Simulation summary

[PBEsol] grain boundary diffusion of Be along the Σ5 (310)[001] symmetric tilt grain boundary in fcc Rh (remark: the same calculation in r2SCAN missed its lab check): energy of the substitutional Be above the most stable state of Be there = 0.48 eV, energy of the pair of substitutional Be and a vacancy on Rh sites above the most stable state of Be there = 1.87 eV, energy of the Be interstitial or interstitialcy above the most stable state of Be there = 0.00 eV
[HSE06 on r2SCAN geometries] In-Ga-O in the amorphous phase (In:Ga at. ratio 1:5), Ga atom (neighbours O at 1.95, 1.96, 1.99 and 2.02 Å; nearest metal Ga at 2.99 Å; 1.83 Å from the defect) with the most spin in its sphere at an O vacancy holding one H (charge 0; as H on metal; the missing O was bonded to 3 Ga; nearest metals Ga at 1.8 Å, Ga at 2.1 Å, Ga at 2.1 Å, In at 3.2 Å and Ga at 3.4 Å) (remark: not checked against measurements; a learned potential made the glass; it may ionize in a larger cell; this method's Ga and In couplings were 30 to 70% too small in two measured radicals; the isotropic part lacks core polarization; this form is never the stable one in HSE06): isotropic ⁶⁹Ga hyperfine coupling = 1970 MHz, principal ⁶⁹Ga hyperfine value (smallest in size) = 1920 MHz, principal ⁶⁹Ga hyperfine value (middle in size) = 1921 MHz, principal ⁶⁹Ga hyperfine value (largest in size) = 2068 MHz
[r2SCAN+rVV10//rev-vdW-DF2] SiCl4 adsorbed on the Si-terminated Mo3Si(110) surface precovered with 5.9 Si atoms/nm², lateral cell area: 1.35 nm² (remark: the same calculation in rev-vdW-DF2 missed its lab check on clean surfaces): adsorption energy (negative if bound) = -0.42 eV, change in adsorption energy from the clean surface (positive if weaker) = 0.05 eV
[HSE06] polar orthorhombic HfO2 in Pca21, O–O complex (O_{i}–O_{i}), charge -1, spin 1/2, about C1 symmetry, nucleus: O with 1 O at 2.01 Å and 3 Hf at 2.05 to 2.29 Å, part of the defect, 2.01 Å from the atom with the most spin (remark: this charge is never the stable one; the electron may be partly the host's own): isotropic ¹⁷O hyperfine coupling a = -87.4 MHz, axial ¹⁷O hyperfine coupling b (A∥ = a + 2b) = -61.3 MHz, quadrupole coupling eQVzz/h of ¹⁷O = -6.05 MHz, field-gradient asymmetry η = 0.43, net spin on the atom (in its Voronoi cell) = 0.368 electrons, net s spin on the atom (in its PAW sphere) = 0.013 electrons
[BEEF-vdW on rev-vdW-DF2 geometries] pristine GaN(10-10), ordered monolayer of the phosphonic acid C6H7O3P (R-PO(OH)2 → RPO3H* + H*, R = phenyl, H* on a surface anion), 3.04 molecules/nm², 1 per cell (remark: not checked against measurements; protons moved, so the layer isn't quite the equation's product): reaction energy per molecule (from the uncoated surface and the gas, negative if favourable) = -5.05 eV
[HSE06] beta-Si3N4 in P63/m, Ir on Si's site, charge +1 (remark: its small supercell probably lowers the symmetry): on-site force constant of Ir (softest direction) = 20.5 eV/Å², on-site force constant of Ir (intermediate direction) = 42.1 eV/Å², on-site force constant of Ir (stiffest direction) = 55.4 eV/Å²
[TASK on r2SCAN geometries] P6_3mc AlN with a substitutional Te_N concentration of 6.7×10²⁰ cm⁻³ (1.39% of N sites), periodic charge-neutral dopants, lattice of the undoped crystal from r2SCAN, site point group m, no spin-orbit coupling (remark: not checked against measurements): theoretical mean energy of the majority-spin Te p level in the gap (above the valence band edge) = 0.69 eV, theoretical bottom of the majority-spin Te p level in the gap (above the valence band edge) = 0.48 eV, theoretical top of the majority-spin Te p level in the gap (above the valence band edge) = 0.89 eV, filling of the majority-spin Te p level in the gap = 100 %, share on Te of the majority-spin Te p level in the gap = 40 %
[r2SCAN+rVV10] planar-constrained hexagonal h-GaN with 16.7% of the cations replaced by Mg and 16.7% by Zr, Ga32Mg8Zr8N48 SQS supercell, one configuration, coherent with wurtzite (0001) at -2% biaxial strain: mean Bader charge of Ga = 1.67 e, mean Bader charge of Mg = 1.70 e, mean Bader charge of Zr = 2.30 e, mean Bader charge of N = -1.78 e